According to r²SCAN+rVV10, BiMg<sub>2</sub>Se<sub>3</sub>F (P4/mmm) has a volume of 22.9 Å³/atom.